Simulation summary

the H-transfer step from adsorbed CH3C(O)2CHC(C)O to the Mo(110) surface, CH3C(O)2CHC(C)O* → CH3C(O)2CC(C)O* + H* was studied in optB88-vdW//rev-vdW-DF2 (remark: the same calculation in rev-vdW-DF2 missed its lab check), where its barrier height from the adsorbed reactant to the transition state equals 1.41 eV.
Ru(c-C(CHCH3)CHCHCHCHCH)* → Ru* + c-C(CHCH3)CHCHCHCHCH* on Ru(10-11) was studied in optB88-vdW//rev-vdW-DF2 (remark: the same calculation in rev-vdW-DF2 missed its lab check; close to its periodic image, so may depend on the cell's size), where its barrier height from the adsorbed reactant to the transition state equals 1.08 eV.